Calculated properties

Ti2Pb3O7 (space group Cmc21) was studied in r2SCAN+rVV10, where its shear modulus μ equals 15 GPa and its modulus of elasticity equals 43 GPa.